{"formula": "reaction CH3CH(CH3)OH* → CH3CH(CH3)O* + H* on C54-TiSi2(131)", "xc": "non-spin-polarized r2SCAN+rVV10//rev-vdW-DF2", "remark": "the same calculation in rev-vdW-DF2 missed its lab check; these minima needn't be the lowest", "forward Eb with the local minimum just ahead of the TS on the path as initial state [eV]": 0.499, "ETS − E(local minimum just after the TS) [eV]": 1.296}